Formula & Symmetry & System & Method & Remark & Calculated band gap E$_{g}$ [eV] \\
\hline
monoclinic ZnHgSe$_{2}$ & Cm, #8 & - & optB86b-vdW & - & 0.0 \\
trigonal ZrPtSe$_{2}$Te$_{2}$ & P3m1, #156 & +1.5% uniaxial strain along [11-20] & HSE06+D3(BJ) & - & 0.0 \\
orthorhombic K$_{2}$Na$_{2}$MgZn$_{3}$P$_{4}$ & Fmm2, #42 & - & HSE & - & 1.6 \\
trigonal GaInAsN & P3m1, #156 & - & r²SCAN & - & 0.0 \\
trigonal Ge$_{2}$P$_{2}$Te$_{5}$ & P$\bar{3}$m1, #164 & - & r2SCAN+rVV10+SOC & - & 0.2 \\
trigonal BeZnTe$_{2}$ & P3m1, #156 & -1.5% biaxial strain in the (0001) plane & M05 & - & 3.2 \\
CSi9 & Imm2 & - & MS-B86bl & doubtful: so small a gap may close between the k-points & 0.0 \\
tetragonal HfZrGe$_{2}$O$_{8}$ & I$\bar{4}$m2, #119 & +0.8% biaxial strain in the (100) plane & HSE & - & 6.2 \\
monoclinic CoAuBi$_{3}$ & P2$_{1}$/m, #11 & - & HISS & - & 0.0 \\
orthorhombic Y$_{2}$Pt$_{2}$In & Immm, #71 & - & HSE & - & 0.0 \\
hexagonal MgS & P6$_{3}$mc, #186 & - & HISS & - & 5.1 \\
monoclinic Sn$_{5}$GeSiC$_{3}$ & Cm, #8 & - & HISS & - & 0.0 \\
Au5Tl & Cmmm & - & HSE & - & 0.0 \\
orthorhombic Ti$_{2}$AuB$_{2}$ & Cmmm, #65 & - & PBEsol+DMFT & - & 0.0 \\
monoclinic MgPb$_{2}$SnSe$_{4}$ & C2/m, #12 & at 1 GPa & HSE & - & 0.7 \\
AgAsSnS4 & Imma & - & HISS+SOC & - & 1.2 \\
rhombohedral Na$_{2}$TaBiO$_{6}$ & R3, #146 & at 4 GPa & GGA-PBEsol & - & 1.5 \\
orthorhombic PtPd$_{2}$ & Cmcm, #63 & on the lattice of PtNi2 & GGA-PBEsol & - & 0.0 \\
4H-Ge & P6$_{3}$/mmc, #194 & +2.4% biaxial strain in the (11-20) plane & HSE12s & - & 0.2 \\
tetragonal Nb$_{5}$Mo$_{3}$ & P4/mmm, #123 & +1% biaxial strain in the (100) plane & HISS & - & 0.0 \\
rhombohedral Au$_{3}$InSnBi & R3, #146 & +5.4% shear strain between [11-20] and [1-100] & HSE & - & 0.0 \\
orthorhombic MgCdZn$_{4}$Te$_{6}$ & Pmm2, #25 & - & DD-RSH-CAM & - & 2.5 \\
MoTi2Al & Fm-3m & - & r²SCAN & - & 0.0 \\
hexagonal RhSn & P6$_{3}$/mmc, #194 & - & BEEF-vdW & - & 0.0 \\